{"compound": "MnP-type MoAs", "space_group": "Pnma", "method": "DFT (r2SCAN)", "enthalpy of formation [eV/atom]": -0.27}
{"compound": "Na6Ge2S7", "space_group": "C2/c", "method": "DFT (r2SCAN)", "enthalpy of formation [eV/atom]": -1.10}